Simulation summary

[r2SCAN] orthorhombic Si4C3Ge in Amm2, #38, P(Ge) center, 1 in every 4 substituted: lattice parameter a = 3.248 angstrom, b lattice parameter = 6.611 angstrom, cell length c = 9.307 angstrom, doped-site bond distance d_avg, averaged over the 4 nearest neighbours = 2.162 angstrom, ΔV/V (per-atom volumes) = -0.894 %
[PBE] Zr2TiSiO8 in I-4m2: lattice parameter a = 6.769 angstrom, cell length c = 6.225 angstrom
[PBEsol] tetragonal ZrTiN2 (zirconium titanium nitride) in P4/mmm, #123: lattice parameter a = 3.120 angstrom, cell length c = 4.400 angstrom, volumetric mass density = 6.479 g/cm³, average nearest-neighbor distance ⟨d_NN⟩ = 2.200 angstrom, shortest interatomic distance d_min = 2.200 angstrom
[PBE] orthorhombic Ga5PAs2Sb2 in Imm2, #44: lattice parameter a = 4.168 angstrom, b lattice parameter = 20.88 angstrom, cell length c = 5.854 angstrom, volumetric mass density = 5.039 g/cm³, average nearest-neighbor distance ⟨d_NN⟩ = 2.487 angstrom, shortest interatomic distance d_min = 2.404 angstrom